## La3Au8Al3 (P-1)
DFT-r2SCAN results
a-axis lattice constant: 4.605 Å
unit-cell parameter b: 8.686 Å
lattice constant c: 8.758 Å

## Ti₈Ru₅Ir (P1)
DFT-PBEsol results
formation energy from the elements: -0.7 eV per atom